DFT results

monoclinic HfZrO<sub>4</sub> (HZO) (Pc, #7), Al-for-Hf substitution next to a H interstitial (Al<sub>Hf</sub>–H<sub>i</sub>), polar orthorhombic phase, Hf and Zr in alternate (001) planes, charge -2, C1 symmetry, atom: the defect's H, with 1 Zr, 5 O and 2 Hf as neighbours by r2SCAN -> largest principal self-force constant with all other atoms frozen 8.73 eV/Å², on-site IFC (intermediate axis, other atoms fixed) 4.82 eV/Å², on-site force constant along the softest direction (all other atoms fixed) 4.16 eV/Å², harmonic ZPE(H) − ZPE(D) 67 meV
orthorhombic Si<sub>2</sub>N<sub>2</sub>O (disilicon dinitride oxide) (Cmc2<sub>1</sub>, #36), C-for-N substitution next to a H interstitial (C<sub>N</sub>–H<sub>i</sub>), charge 0, C1 symmetry, atom: the defect's C, with 1 H and 3 Si as neighbours by r2SCAN -> largest principal self-force constant with all other atoms frozen 39.1 eV/Å², on-site IFC (intermediate axis, other atoms fixed) 35.9 eV/Å², on-site force constant along the softest direction (all other atoms fixed) 35.5 eV/Å²
Si (silicon), C interstitial next to a N interstitial (C<sub>i</sub>–N<sub>i</sub>), charge 0, Cs symmetry, atom: the defect's N, with 3 Si as neighbours by r2SCAN -> largest principal self-force constant with all other atoms frozen 46.8 eV/Å², on-site IFC (intermediate axis, other atoms fixed) 21.1 eV/Å², on-site force constant along the softest direction (all other atoms fixed) 4.17 eV/Å²
4H-silicon carbide, F interstitial next to a F interstitial (F<sub>i</sub>–F<sub>i</sub>), 4H polytype, charge 0, C1 symmetry, atom: the defect's F nearest to C, with 1 C and 1 Si as neighbours by r2SCAN -> largest principal self-force constant with all other atoms frozen 33.4 eV/Å², on-site IFC (intermediate axis, other atoms fixed) 17.8 eV/Å², on-site force constant along the softest direction (all other atoms fixed) 2.33 eV/Å²
monoclinic InGaZnO<sub>4</sub> (IGZO) (P2/m, #10), interstitial O (O<sub>i</sub>), Ga and Zn ordered in rows, charge +1, C1 but nearly Cs symmetry, atom: the defect's O, with 1 O and 2 In as neighbours by r2SCAN (remark: a nearby empty level may soften the modes too much) -> largest principal self-force constant with all other atoms frozen 35.6 eV/Å², on-site IFC (intermediate axis, other atoms fixed) 6.01 eV/Å², on-site force constant along the softest direction (all other atoms fixed) 4.89 eV/Å²
baddeleyite-type hafnium oxide, Ba-for-Hf substitution next to a N-for-O substitution (Ba<sub>Hf</sub>–N<sub>O</sub>), charge -1, at a 3-fold site of O, C1 symmetry, atom: the defect's N, with 1 O, 3 Hf and 1 Ba as neighbours by r2SCAN -> largest principal self-force constant with all other atoms frozen 33.5 eV/Å², on-site IFC (intermediate axis, other atoms fixed) 18.5 eV/Å², on-site force constant along the softest direction (all other atoms fixed) 5.96 eV/Å²
low quartz (silica), C-for-Si substitution next to a Na interstitial (C<sub>Si</sub>–Na<sub>i</sub>), charge +1, C1 symmetry, atom: the defect's C, with 4 O as neighbours by r2SCAN -> largest principal self-force constant with all other atoms frozen 45.9 eV/Å², on-site IFC (intermediate axis, other atoms fixed) 38.3 eV/Å², on-site force constant along the softest direction (all other atoms fixed) 34.7 eV/Å²
β-silicon nitride, antisite N on the Si sublattice (N<sub>Si</sub>), charge -2, C1 symmetry, atom: the defect's N, with 2 N as neighbours by r2SCAN (remark: the defect has a further local mode, which wasn't calculated) -> largest principal self-force constant with all other atoms frozen 26.6 eV/Å², on-site IFC (intermediate axis, other atoms fixed) 23.6 eV/Å², on-site force constant along the softest direction (all other atoms fixed) 5.38 eV/Å²
alpha-alumina (R-3c, #167), N-for-O substitution (N<sub>O</sub>), charge 0, C2 symmetry, atom: the defect's N, with 4 Al as neighbours by r2SCAN -> largest principal self-force constant with all other atoms frozen 25.2 eV/Å², on-site IFC (intermediate axis, other atoms fixed) 19.0 eV/Å², on-site force constant along the softest direction (all other atoms fixed) 10.7 eV/Å²
beta-Ga2O3 (C2/m), C on O's site next to C on O's site, charge +2, at a 3-fold site of O, C1 symmetry, atom: one of the defect's two C, with 1 C and 3 Ga as neighbours by r2SCAN -> largest principal self-force constant with all other atoms frozen 81.7 eV/Å², on-site IFC (intermediate axis, other atoms fixed) 11.5 eV/Å², on-site force constant along the softest direction (all other atoms fixed) 5.31 eV/Å²
Ge (germanium), substitutional Sb atom next to a H interstitial (Sb<sub>Ge</sub>–H<sub>i</sub>), at the measured lattice, charge 0, C3v symmetry, atom: the defect's H, with 1 Ge as neighbours by r2SCAN (remark: the cell may be too small) -> largest principal self-force constant with all other atoms frozen 11.0 eV/Å², on-site IFC (intermediate axis, other atoms fixed) 2.11 eV/Å², on-site force constant along the softest direction (all other atoms fixed) 2.10 eV/Å², harmonic ZPE(H) − ZPE(D) 58 meV
h-boron nitride (P6<sub>3</sub>/mmc, #194), antisite B on the N sublattice next to a H interstitial (B<sub>N</sub>–H<sub>i</sub>), at the measured lattice, charge +1, Cs symmetry, atom: the defect's H, with 2 B as neighbours by r2SCAN -> largest principal self-force constant with all other atoms frozen 15.5 eV/Å², on-site IFC (intermediate axis, other atoms fixed) 12.8 eV/Å², on-site force constant along the softest direction (all other atoms fixed) 1.86 eV/Å², harmonic ZPE(H) − ZPE(D) 81 meV
cubic diamond (carbon), H interstitial next to a H interstitial (H<sub>i</sub>–H<sub>i</sub>), charge 0, C3v symmetry, atom: the defect's H with the longer distance to its nearest C, with 2 C as neighbours by r2SCAN -> largest principal self-force constant with all other atoms frozen 50.6 eV/Å², on-site IFC (intermediate axis, other atoms fixed) 3.97 eV/Å², on-site force constant along the softest direction (all other atoms fixed) 3.92 eV/Å², harmonic ZPE(H) − ZPE(D) 102 meV
monoclinic ZrO2 (P21/c), vacancy of O next to interstitial H, charge 0, at a 3-fold site of O, C1 symmetry, atom: the defect's H, with 3 Zr and 2 O as neighbours by r2SCAN (remark: the H fills the vacancy) -> largest principal self-force constant with all other atoms frozen 7.03 eV/Å², on-site IFC (intermediate axis, other atoms fixed) 4.38 eV/Å², on-site force constant along the softest direction (all other atoms fixed) 1.33 eV/Å², harmonic ZPE(H) − ZPE(D) 55 meV